Calculated properties

Task: estimate the DFT-r2SCAN result for ordered Ga₀.₈₇₅Al₀.₁₂₅Sb₀.₂₅P₀.₁₂₅As₀.₆₂₅ (Pm) (remark: doubtful: it includes the strain energy of another functional's geometry).
Answer: excess enthalpy over a mechanical mixture of Pm Ga₇AlP₃As₅ and Pm Ga₇AlSb₃As₅ 13.40 meV per atom